[PET-OMat-S (machine-learned potential)] Pd3Au3Sn2 in No. 166: c11 = 159.5 GPa, c12 = 117.3 GPa, c13 = 81.66 GPa, c33 = 99.70 GPa, c44 = 9.39 GPa
[optB88-vdW] orthorhombic MnNiGe in Pnma: electronic density of states near the Fermi level (within about 0.4 eV) = 0.527 states/eV per atom, electron spin polarization in an energy window around E_F = -37.50 %, maximum local spin moment = 2.974 μ_B